## BaVF₆ (R3̄m), (112̄0) slab, 3.7 Å thick film
HSE06 results
valence band maximum below the vacuum level: 7.94 eV

## ordered Sc₀.₅In₀.₅N (P3m1), (112̄0) slab, 7.1 Å thick film
N12 results
valence band maximum below the vacuum level: 4.26 eV

## SrLa2SnO6 (P21/c), (001) surface, 12.0 Å film
r2SCAN+D3(BJ) results
valence band maximum below the vacuum level: 5.15 eV

## ordered Cd₀.₂Zn₀.₈Te (Cm), (010) slab, 8.7 Å thick film
SCAN+rVV10 results
valence band maximum below the vacuum level: 5.45 eV

## SrAc₂S₂H₄ (I4/mmm), (100) slab, 6.2 Å thick film
HSE06 results
valence band maximum below the vacuum level: 4.08 eV

## Be₂ZnTe₃ (Cc), (010) slab, 6.1 Å thick film
r2SCAN results
valence band maximum below the vacuum level: 5.58 eV

## ScNbO4 (C2/m), (110) surface, 11.1 Å film
r2SCAN+rVV10 results
valence band maximum below the vacuum level: 7.27 eV

## CrSnO₄ (I4̄m2), (100) slab, 5.7 Å thick film
HSE06 results
valence band maximum below the vacuum level: 5.94 eV

## MgZnS2 (Pnma), (001) surface, 20.6 Å film
SG4 results
valence band maximum below the vacuum level: 5.53 eV

## BSe (Fmm2), freestanding sheet, 4L
r2SCAN+D3(BJ) results
valence band maximum below the vacuum level: 5.36 eV

## MgAg₂GeO₄ (I4̄), (100) slab, 5.0 Å thick film
LDA results
valence band maximum below the vacuum level: 5.84 eV

## InGaNSb (Pmn2₁), (100) slab, 7.6 Å thick film
PBEsol results
valence band maximum below the vacuum level: 4.93 eV

## SrThBr₆, freestanding sheet
PBEsol results
valence band maximum below the vacuum level: 6.60 eV

## scheelite LuNbO4 (I41/a), (001) surface, 5.4 Å film
HSE06 results
valence band maximum below the vacuum level: 8.43 eV

## ordered Cs₀.₅K₀.₅C (Pnma), (010) slab, 11.7 Å thick film
HISS results
valence band maximum below the vacuum level: 4.51 eV

## VSiSb (P4/nmm), (100) slab, 3.5 Å thick film
r2SCAN results
valence band maximum below the vacuum level: 4.55 eV

## BaMgSnAs₂ (Cmc2₁), (100) slab, 9.1 Å thick film
N12-SX results
remark: doubtful: this k-mesh is coarse for a metal
valence band maximum below the vacuum level: 3.04 eV

## Sb6STe8, sheet
r2SCAN+D3(BJ) results
remark: doubtful
valence band maximum below the vacuum level: 5.35 eV

## Ca₂MnI₆, Br substituting for I in a sheet, on 1 of 24 sublattice sites
HSEsol results
valence band maximum below the vacuum level: 7.11 eV

## LiScF₄ (I4₁/a), (001) slab, 12.5 Å thick film
optPBE-vdW results
valence band maximum below the vacuum level: 9.47 eV

## TlTaF₆ (R3̄m), (112̄0) slab, 11.6 Å thick film
MS1 results
valence band maximum below the vacuum level: 8.92 eV

## ordered In₀.₂Al₀.₈As₀.₂Sb₀.₈ (R3m), (112̄0) slab, 6.5 Å thick film
r2SCAN+D3(BJ)-ATM results
valence band maximum below the vacuum level: 5.17 eV

## PtGeTe (Pca2₁), (010) slab, 18.9 Å thick film
r2SCAN+rVV10 results
valence band maximum below the vacuum level: 5.11 eV

## CsCdAs (P4/nmm), (100) slab, 9.2 Å thick film
HISS results
valence band maximum below the vacuum level: 3.24 eV